c-Zr3N4 (I-43d), biaxially strained by +2% in the (001) plane by Hartree-Fock (remark: without LO-TO splitting) → highest optical phonon frequency at Γ 772 1/cm
TaHf3N (Pm-3m) by r²SCAN → B_0 180 GPa